Simulation summary

DFT-r2SCAN run on amorphous InGaZnO4 generated with a cooling rate of 270 K/ps, Ga atom (bonded to 4 O; 3.95 Å from the defect) at an O vacancy (charge +2; the missing O was bonded to 1 In, 2 Ga and 1 Zn; nearest metals Ga at 2.1 Å, In at 2.2 Å, Ga at 2.3 Å, Zn at 2.4 Å and Ga at 3.6 Å) (remark: not checked against measurements; a learned potential made the glass; without the cell's charged background, about 0.2 eV higher per unit of positive charge; with the core hole its sign may differ) finished: initial-state Ga 1s core-level binding energy shift relative to the Ga average in the defect-free film = 0.43 eV, ΔE_B(Ga 1s, initial state) with respect to the same site in the defect-free cell = 0.08 eV